monoclinic WMoS4 (No. 8), -1.2% equibiaxial strain in (100) / GGA-PBE (remark: doubtful) / electron effective mass m* 0.58 m₀
trigonal In3AlGa2N6 (No. 157), [0001] axis strained uniaxially by +1.5% / GGA-PBE / electron effective mass m* 0.09 m₀
monoclinic CuInBr4 (No. 12) / GLLB-SC / electron effective mass m* 0.42 m₀
monoclinic Ga2S3 (digallium trisulfide) (No. 9), keeping the Ga2Se3 lattice / GGA-PBE / electron effective mass m* 0.27 m₀
TiSi4C5 (R3m) / GFN1-xTB (tight binding) / electron effective mass m* 1.72 m₀
monoclinic SiWO5 (No. 6), +1.5% equibiaxial strain in (001) / GGA-PBEsol (remark: doubtful) / electron effective mass m* 1.73 m₀
tetragonal Ga4AlP2As3 (No. 119) / GGA-PBEsol / electron effective mass m* 0.08 m₀
tetragonal BaSnHf2O6 (No. 123) / GGA-PBEsol / electron effective mass m* 0.63 m₀
BeSeO4 (I-4) / GGA-PBEsol / electron effective mass m* 0.78 m₀
monoclinic TaNbO5 (No. 11) / GGA-PBEsol / electron effective mass m* 0.61 m₀
KLi2BN2 (I4/mmm) / r²SCAN / electron effective mass m* 0.49 m₀
tetragonal barium dioxide, [100] axis strained uniaxially by +1% / optB88-vdW / electron effective mass m* 0.57 m₀
Sc3AlN4 (R-3m) / GGA-PBE (remark: doubtful: the gap is so narrow that the bands may be inverted) / electron effective mass m* 0.28 m₀
orthorhombic SiO2 (silicon(IV) oxide) (No. 33) / GGA-PBEsol / electron effective mass m* 0.54 m₀; vs lab value: SiO2 (amorphous): electron mass 0.5 m_e (film, tunnelling effective mass, thermally grown thin oxide, Fowler-Nordheim tunnelling)
trigonal Te2MoO9 (No. 164), pressure: 3 GPa / GGA-PBEsol / electron effective mass m* 0.24 m₀
orthorhombic MgGaAlO4 (No. 74), (001)-plane biaxial strain: +3%, cell clamped out of plane / AM05 / electron effective mass m* 0.30 m₀